DFT (r2SCAN) predicts that the TlSc4Se3 (10-13) surface in P6_3/mmc, No. 194 has an E_surf of 0.91 J/m2.
r2SCAN+D4 gives Bi(N3)3 in P-1, No. 2 a net magnetic moment μ of 0.00 μ_B/atom.
DFT (r2SCAN) gives the YCoNi (211) surface in Imma, No. 74 a work function φ of 3.38 eV.
DFT (r2SCAN) predicts that Ag2CrO2 in P-3m1, No. 164 has a net magnetic moment μ of 0.55 μ_B/atom.